Computed values

HSE06 gives Rh incorporated on the Si sublattice (RhSi) in 4H-silicon carbide (lowest formation energy configuration for each q) (remark: not checked against measurements) a lowest principal value of the force dipole tensor at defect charge q = +1, Fermi level at the top of the valence band (positive when it dilates the crystal) of 3.4 eV, a middle principal elastic dipole moment at charge +1, Fermi level at VBM (sign convention: positive expands the crystal) of 7.3 eV and a P_max(q = +1, EF = E_VBM), largest eigenvalue of the elastic dipole tensor (positive = expansion) of 7.3 eV. r²SCAN predicts that Ag incorporated on the Si sublattice (AgSi) in β-silicon nitride [No. 176] (lowest formation energy configuration for each q) (remark: the supercell may bias an open shell's anisotropy; not checked against measurements) has a lowest principal value of the force dipole tensor at defect charge q = -1, Fermi level at the top of the valence band (positive when it dilates the crystal) of 13.7 eV, a middle principal elastic dipole moment at charge -1, Fermi level at VBM (sign convention: positive expands the crystal) of 21.2 eV and a P_max(q = -1, EF = E_VBM), largest eigenvalue of the elastic dipole tensor (positive = expansion) of 28.0 eV. HSEsol gives a pair made of F incorporated on the O sublattice and Cu incorporated on the Zn sublattice (FO–CuZn) in zincite (zinc oxide) (lowest formation energy configuration for each q) (remark: not checked against measurements) a lowest principal value of the force dipole tensor at defect charge q = +1, Fermi level at the top of the valence band (positive when it dilates the crystal) of 2.2 eV, a middle principal elastic dipole moment at charge +1, Fermi level at VBM (sign convention: positive expands the crystal) of 6.1 eV and a P_max(q = +1, EF = E_VBM), largest eigenvalue of the elastic dipole tensor (positive = expansion) of 7.5 eV. DD-r²SCAN gives a pair made of a native O interstitial and a native O interstitial (Oᵢ–Oᵢ) in β-gallium(III) oxide (lowest formation energy configuration for each q) (remark: not checked against measurements) a minimum principal component of the elastic dipole tensor for q = 0 (positive = expansive) of 7.3 eV, a median of the three elastic dipole tensor eigenvalues for the defect with charge 0 (positive when the crystal tends to expand) of 14.0 eV and a largest principal value of the elastic dipole tensor in charge state 0 (positive for lattice expansion) of 45.8 eV.